DFT results

With HSE06 hybrid DFT, we obtain for Si dangling bond (Ge, O, Si back bonds) near the interface in HfO2/SiO2/Si0.75Ge0.25(001) strained to match Si (0.6 Å into the Si0.75Ge0.25 from interface 1, the upper (001) face of Si0.75Ge0.25 against SiO2) (remark: one site in one model; one charge is only metastable; this method failed its lab check on Si and SiC) a thermodynamic charge-state transition energy (0/-1) from the valence band top of Si0.75Ge0.25 of 1.13 eV, a CTL (0/-1) depth below the Si0.75Ge0.25 CBM of -0.22 eV, a 0/-1 CTL referenced to the VBM of amorphous SiO2 of 5.35 eV, a conduction band minimum of amorphous SiO2 minus the (0/-1) charge transition level of 2.12 eV, a 0/-1 CTL referenced to the VBM of amorphous HfO2 of 4.59 eV and a conduction band minimum of amorphous HfO2 minus the (0/-1) charge transition level of 0.97 eV.

Calculations on a Si vacancy near the interface of pseudomorphic Si0.75Ge0.25 on Si(001) (4.8 Å into the Si0.75Ge0.25 from interface 1, at a site bonded to 4 Si) with HSE06 hybrid DFT (remark: one site in one model; one charge is only metastable; the defect moves or rebonds away from this site; includes a wider rearrangement of the stack; this method missed its lab check) yield a thermodynamic charge-state transition energy (+2/0) from the valence band top of Si0.75Ge0.25 of -0.20 eV, a CTL (+2/0) depth below the Si0.75Ge0.25 CBM of 1.11 eV, an ε(+2/0) − E_VBM, Si of 0.07 eV, an Ec − E(+2/0), Si of 1.06 eV, a thermodynamic charge-state transition energy (+1/0) from the valence band top of Si0.75Ge0.25 of -0.21 eV and a CTL (+1/0) depth below the Si0.75Ge0.25 CBM of 1.13 eV.

With HSE06 hybrid DFT, we obtain for an O3≡Si• dangling bond near the SiO2/Si0.75Ge0.25(110) interface, with the Si0.75Ge0.25 pseudomorphically strained to Si (4.3 Å into the amorphous SiO2 from interface 2) (remark: one site in one model; one charge is only metastable; this method missed its lab check) a thermodynamic charge-state transition energy (0/-1) from the valence band top of Si0.75Ge0.25 of 1.73 eV.